First-principles data

## Ca3 Mn4 O11 Y2 (space group P1)
r2SCAN+U results
net magnetic moment μ: 0.00 μ_B/atom

## Gd1 Li1 O2 (space group Pnma)
DFT-r2SCAN results
net magnetic moment μ: 0.00 μ_B/atom

## B1 Cs1 S3 Zn1 (space group Ama2)
DFT-r2SCAN results
net magnetic moment μ: 0.00 μ_B/atom

## skutterudite YRu4P12
DFT-r2SCAN results
net magnetic moment μ: 0.00 μ_B/atom

## Ba1 O6 Os2 (space group Amm2)
DFT-r2SCAN results
net magnetic moment μ: 0.00 μ_B/atom

## Ba2 O6 Po1 Ti1 (space group R3)
DFT-HSE06 results
net magnetic moment μ: 0.00 μ_B/atom

## B1 H6 Lu1 (space group Pban)
r2SCAN+D4 results
net magnetic moment μ: 0.00 μ_B/atom

## Ba4 Bi1 Br1 O2 (space group P4mm)
r2SCANh results
net magnetic moment μ: 0.00 μ_B/atom

## Na3PSe2S2 (space group P21212)
DFT-r2SCAN results
net magnetic moment μ: 0.00 μ_B/atom

## Cs2CrZrN4 (space group I-4)
DFT-PBE results
net magnetic moment μ: 0.00 μ_B/atom

## As1 Cs1 Mn4 Se3 (space group Amm2)
DFT-r2SCAN results
net magnetic moment μ: 0.00 μ_B/atom

## Ag1 Br6 Mn1 Sb1 (space group P312)
r2SCAN+U+rVV10 results
remark: the magnetic order is undecided
net magnetic moment μ: 0.00 μ_B/atom

## Cr1 Li1 Te2 (space group P-3m1)
r2SCAN+rVV10 results
net magnetic moment μ: 0.00 μ_B/atom

## HfHg2 (space group I4/mmm)
DFT-r2SCAN results
net magnetic moment μ: 0.00 μ_B/atom

## SnHPO4 (stannous hydrogen phosphate) (space group P21/c)
r2SCAN+rVV10 results
net magnetic moment μ: 0.00 μ_B/atom

## Fe1 Ge2 Hf1 Ru4 (space group R-3m)
r2SCAN+rVV10 results
net magnetic moment μ: 0.51 μ_B/atom

## hambergite (Be2(BO3)(OH))
r2SCAN+rVV10 results
net magnetic moment μ: 0.00 μ_B/atom

## Fe1 Y2 (space group I4/mcm)
DFT-PBE results
net magnetic moment μ: 0.00 μ_B/atom

## W9B4P4 (space group P-4m2)
DFT-r2SCAN results
net magnetic moment μ: 0.00 μ_B/atom

## Ba1 I4 Sr1 (space group Pmc21)
r2SCAN+rVV10 results
net magnetic moment μ: 0.00 μ_B/atom

## YbZrOs4 (space group P-3m1)
DFT-r2SCAN results
net magnetic moment μ: 0.00 μ_B/atom

## Cl5 Cs1 Tl4 (space group I4/m)
DFT-PBE results
net magnetic moment μ: 0.00 μ_B/atom

## NbBS (space group P-3m1)
r2SCAN+rVV10 results
net magnetic moment μ: 0.00 μ_B/atom

## CoBr2·2H2O (space group C2/m)
r2SCAN+U+rVV10 results
net magnetic moment μ: 0.00 μ_B/atom